Simulation summary

formula; space group; system; functional; E_vac − EF [eV]
(111) L12 yttrium trialuminide surface; -; -; r2SCAN meta-GGA; 4.11
(201) Fe₈Co₂Ga surface; C2/m; -; r2SCAN meta-GGA; 4.11
Mn4FeCo3; Immm; (114) surface; r2SCAN meta-GGA; 4.66
(110) HfZrN₂ surface; P4/mmm; -; r2SCAN meta-GGA; 2.10